Simulation summary

Crystal & Space group & System & Functional & Remark & Result \\
\hline
Mg₂CdZnO₄ & I4̄2m & temperature: 300, mass of: Mg, mass: 65.4 & Boltzmann equation in r2SCAN, with Mg's mass set to 65.4 & - & mean lattice thermal conductivity at 300 K by the Boltzmann equation in r2SCAN, with one element's mass changed 19.86 W/(m K); lattice thermal conductivity in its best direction at 300 K by the Boltzmann equation in r2SCAN, with one element's mass changed 21.57 W/(m K); lattice thermal conductivity in its worst direction at 300 K by the Boltzmann equation in r2SCAN, with one element's mass changed 16.43 W/(m K); ratio of the best direction's lattice thermal conductivity to the worst's at 300 K by the Boltzmann equation in r2SCAN, with one element's mass changed 1.31; mean lattice thermal conductivity with one isotope of each element at 300 K by the Boltzmann equation in r2SCAN, with one element's mass changed 21.52 W/(m K); mean width of the phonons, as a share of their frequency, at 300 K by the Boltzmann equation in r2SCAN, with one element's mass changed 0.70 % \\
K₂GeAs₂ & Ibam & - & r2SCAN+rVV10 & - & density 3.31 g/cm³; energy above competing phases -25 meV/atom; cohesive energy 2.92 eV/atom \\
Ba₃Sc₄O₉ & R3̄m & - & r2SCAN+rVV10 & - & volume 14.3 Å³ per atom \\
Bi₃TeS₂ & P3̄m1 & (0001) surface & r2SCAN+rVV10 & - & work function 4.32 eV \\
KNiAlF₆ & Imma & - & r2SCAN+U & - & formation energy -3.21 eV per atom \\
CaPdIn₄ & Cmcm & - & DFT (r2SCAN) & - & volume 23.6 Å³ per atom \\
Nd₅Th₃P₈ & R3̄m & - & DFT (r2SCAN) & - & plasma energy in r2SCAN 4.22 eV; resistivity at 300 K of a square wire 8 nm wide in r2SCAN 45.8 μΩ cm; phonon-limited resistivity at 77 K by Ziman's formula in r2SCAN 2.22 μΩ cm; Drude lifetime of the electrons at 300 K in r2SCAN 16.4 fs; rise of the phonon-limited resistivity with temperature at 300 K in r2SCAN 0.378 % per K; ratio of the highest to the lowest resistivity by direction 1.03 \\
SrAg4Si2 & Cmmm & - & r2SCAN, for the best-conducting or the mean polarisation & above a zero of ε1 at 7.95 eV that is too damped to count & energy of the lowest plasmon for the best-conducting or the mean polarisation 11.43 eV \\